- CuTi gate on a-HfO2: r²SCAN with HSE06 band edges (remark: a learned potential made the glass; doubtful) p-type barrier height 4.17 eV
- Ir3Hf gate on a-Al2O3: r²SCAN with HSE06 band edges (remark: a learned potential made the glass; doubtful) p-type barrier height 3.76 eV
- monolayer PbI2 on Co(0001): r²SCAN+rVV10 with HSE06 band edges (remark: the sheet didn't stay whole; this method failed a lab check: a barrier's change between two contacts, against spectra) p-type barrier height 2.01 eV
- AlPd gate on a-ZrO2: r²SCAN with HSE06 band edges (remark: a learned potential made the glass; doubtful) p-type barrier height 3.99 eV
- Sc3Au gate on a-ZrO2: r²SCAN with HSE06 band edges (remark: a learned potential made the glass; doubtful) p-type barrier height 4.26 eV
- Os3Ti gate on a-Al2O3: r²SCAN with HSE06 band edges (remark: a learned potential made the glass; doubtful) p-type barrier height 3.82 eV
- IrSr gate on a-Al2O3: r²SCAN with HSE06 band edges (remark: a learned potential made the glass; doubtful) p-type barrier height 5.11 eV
- Al3Ca gate on a-HfO2: r²SCAN with HSE06 band edges (remark: a learned potential made the glass; doubtful) p-type barrier height 4.64 eV
- SnTa gate on a-HfSiO4: r²SCAN with HSE06 band edges (remark: a learned potential made the glass; doubtful) p-type barrier height 4.11 eV
- Pt3Ni on amorphous ZrO2: r²SCAN with HSE06 band edges (remark: a learned potential made the glass; doubtful) p-type barrier height 2.94 eV
- HfRu gate on a-HfSiO4: r²SCAN with HSE06 band edges (remark: a learned potential made the glass; doubtful) p-type barrier height 4.50 eV
- Sc3Au gate on a-Al2O3: r²SCAN with HSE06 band edges (remark: a learned potential made the glass; doubtful) p-type barrier height 4.91 eV
- CaLa gate on a-SiO2: r²SCAN with HSE06 band edges (remark: a learned potential made the glass; doubtful) p-type barrier height 6.12 eV
- Pt3Au gate on a-HfO2: r²SCAN with HSE06 band edges (remark: a learned potential made the glass; doubtful) p-type barrier height 2.81 eV
- a-La0.9Y0.1O1.09N0.27/4H-SiC interface: r²SCAN with hybrid band edges (remark: a learned potential made the glass) valence band offset (VBO, barrier for holes) 0.291 eV
- PtTa gate on a-Al2O3: r²SCAN with HSE06 band edges (remark: a learned potential made the glass; doubtful) p-type barrier height 4.07 eV